{"compound": "In3HfF7", "space_group": "Cm", "system": "electrons", "method": "r2SCAN+SOC", "Seebeck coefficient (1e+18 cm⁻³ doping, 600 K) [uV/K]": -607, "Seebeck coefficient (1e+19 cm⁻³ doping, 600 K) [uV/K]": -410, "Seebeck coefficient (1e+20 cm⁻³ doping, 600 K) [uV/K]": -216, "Seebeck coefficient (1e+21 cm⁻³ doping, 600 K) [uV/K]": -68}
{"compound": "triclinic Sr₂B₂S₅", "space_group": "P1", "method": "r2SCAN+rVV10 and r2SCAN", "largest longitudinal piezoelectric stress constant [C m⁻²]": 0.18, "highest longitudinal piezoelectric charge constant d [pC/N]": 7.6, "largest shear piezoelectric strain coefficient [pC/N]": 18.7, "unsigned hydrostatic piezo coefficient dh [pC/N]": 8.2, "largest longitudinal piezoelectric voltage constant [mV m/N]": 137, "maximum thickness-mode electromechanical coupling coefficient k_t² [%]": 0.9}
{"compound": "BaNiNpS3", "space_group": "Cmcm", "method": "DFT-r2SCAN", "root mean square displacement (RMSD) of Np along the crystallographic a axis at 298 K [angstrom]": 0.071, "rms vibrational amplitude of Np in the b direction at 298 K [angstrom]": 0.085, "square root of the c-axis mean-square displacement (MSD) of Np at 298 K [angstrom]": 0.069, "root mean square displacement (RMSD) of S along the crystallographic a axis at 298 K [angstrom]": 0.085, "rms vibrational amplitude of S in the b direction at 298 K [angstrom]": 0.091, "square root of the c-axis mean-square displacement (MSD) of S at 298 K [angstrom]": 0.091}
{"compound": "orthorhombic BiRh₃O₆", "space_group": "Cmmm", "method": "DFT-r2SCAN", "average phonon frequency [cm-1]": 369, "Debye temperature from the mean phonon frequency [K]": 707, "largest phonon band gap [cm-1]": 18, "ZPE [meV atom⁻¹]": 68.5, "specific isochoric heat capacity cv at T = 298 K [J g⁻¹ K⁻¹]": 0.306}
{"compound": "orthorhombic Rb₂P₃", "space_group": "Fmmm", "system": "mobile holes (h⁺)", "method": "HSE06+SOC", "peak thermoelectric power factor per relaxation time at 300 K [×10¹⁰ W/(m K² s)]": 3.8, "peak thermoelectric power factor per relaxation time at 600 K [×10¹⁰ W/(m K² s)]": 10, "peak thermoelectric power factor per relaxation time at 900 K [×10¹⁰ W/(m K² s)]": 16}
{"compound": "tetragonal Sr₂CuO₂(CO₃)", "space_group": "I4/m", "method": "DFT-r2SCAN", "cell volume per atom [A^3/atom]": 12.7}
{"compound": "orthorhombic FeSbO₄", "space_group": "Cmmm", "system": "at T = 600 K", "method": "r2SCAN+U", "median group velocity of heat-carrying phonons along the direction of highest thermal conductivity [km/s]": 3.5, "median lifetime of heat-carrying phonons along the direction of highest thermal conductivity [ps]": 3.9}
{"compound": "Ni3V2O8", "space_group": "Cmce", "method": "PBEsol+U", "position of the strongest infrared absorption band [cm-1]": 787, "intensity of the strongest IR band [km/mol]": 2509, "sum of infrared (IR) band intensities [km/mol]": 10721, "highest polar LO phonon frequency [cm-1]": 922}
{"compound": "orthorhombic Na₂H₂P₂O₇", "space_group": "Fddd", "method": "DFT-r2SCAN", "remark": "has imaginary modes; without LO-TO splitting", "ω_max(Γ) [cm-1]": 1500}
{"compound": "orthorhombic ZrFeSi", "space_group": "Pnma", "method": "DFT-r2SCAN", "vibrational free energy at 50 K [meV atom⁻¹]": 44, "vibrational free energy at 100 K [meV atom⁻¹]": 43, "vibrational free energy at 200 K [meV atom⁻¹]": 31, "vibrational free energy at 298 K [meV atom⁻¹]": 9, "vibrational free energy at 600 K [meV atom⁻¹]": -97, "vibrational free energy at 1000 K [meV atom⁻¹]": -296}
{"compound": "monoclinic GeSiON₂", "space_group": "P2₁", "method": "DFT-r2SCAN", "largest squared electromechanical coupling factor for thickness-shear vibration [%]": 2.0, "maximum effective transverse piezoelectric coefficient e31,f [C m⁻²]": 0.37, "(e31,f²/ε)_max [GPa]": 2.6}
{"compound": "monoclinic IrP₂", "space_group": "P2₁/c", "method": "r2SCAN+SOC", "remark": "The undoped crystal's own electrons and holes change the coefficient by 10 μV/K or more up to 10¹⁹ per cm³ at 900 K, and the second set's often at heavier doping and lower temperature too. Those values hang on the gap, and on giving electrons and holes the same relaxation time. r2SCAN usually makes a gap too narrow. HSE06 gives these bands a gap of 1.17 eV", "intrinsic S at 600 K [uV/K]": 272, "intrinsic S at 900 K [uV/K]": 206}